Computed values

Task: estimate the r2SCAN+rVV10 result for the reaction O-H* + GaMe3 → O-GaMe2* + CH4 (first ligand exchange) on amorphous InGaZnO4 with a surface OH density of 6.9 nm⁻² (1.16 nm² supercell) (remark: one patch of a glass that a learned potential made; charges from the smooth valence density).
Answer: Bader charge of the reacting H atom at the transition state 0.43 e, Bader charge of the reacting Ga atom at the transition state 1.42 e and Bader charge of the reacting C atom at the transition state -0.45 e

Q: What does r2SCAN+rVV10 give for the reaction N-H* + Ta(NtBu)(NEt2)3 → N-Ta(NHtBu)(NEt2)3* (addition across a double bond) on β-Si3N4(0001) with 6.0 NH2 and 6.0 NH per nm² (1.50 nm² cell) (remark: charges from the smooth valence density)?
A: The Bader charge of the reacting H atom at the transition state is 0.53 e and the Bader charge of the reacting Ta atom at the transition state is 2.50 e.